Calculated properties

| Crystal | Space group | Theory | Volume [Å³/atom] |
|---|---|---|---|
| Sr2Zn2In | Cmmm | DFT-r2SCAN | 28.1 |